Computed values

WC gives WP (tungsten monophosphide) (No. 109) (remark: doubtful: it includes the strain energy of another functional's geometry) a formation energy of -0.4 eV per atom.
DFT-r2SCAN gives WMo₃Cr₄N₈ (No. 164) (remark: doubtful) a formation energy of -0.4 eV per atom.
DFT (LDA) predicts that a sheet of CoTe2 (P-3m1) (1 layer) (remark: doubtful: it includes the strain energy of another functional's geometry) has a formation energy of -0.1 eV per atom.
revPBE predicts that PtCu₄Ca (No. 187) has a formation energy of -0.3 eV per atom.
DFT-PBEsol gives TiZrCaSrO₆ (No. 82) (remark: doubtful: it includes the strain energy of another functional's geometry) a formation energy of -3.3 eV per atom.
PET-MAD-S 1.6 (machine-learned potential) predicts that Zr2NbCN2 (Imm2) has a formation energy of -1.5 eV per atom.
DFT (LDA) predicts that 1T-platinum(IV) selenide has a formation energy of -0.4 eV per atom.
Experiment gives SrHfO3 (monoclinic) a formation enthalpy of -3.787 eV/atom. SevenNet-l3i5 (machine-learned potential) gives SrHfO₃ (strontium hafnium oxide) (No. 127) a formation energy of -3.4 eV per atom.
When Bi2O3 (P21/c) is measured, the formation enthalpy is -578.2 kJ/mol (298 K). DFT-PBEsol predicts that Bi₂O₃ (bismuth trioxide) (No. 167) has a formation energy of -1.2 eV per atom.
SevenNet-l3i5 (machine-learned potential) predicts that TiSiCO₆ (No. 3) has a formation energy of -2.2 eV per atom.
SCAN predicts that VZnF₅ (No. 15) (remark: doubtful: it includes the strain energy of another functional's geometry) has a formation energy of -2.9 eV per atom.
MACE-MPA-0+D3(BJ) (machine-learned potential) gives MoW₂S₄Se₂ (No. 8) a formation energy of -0.8 eV per atom.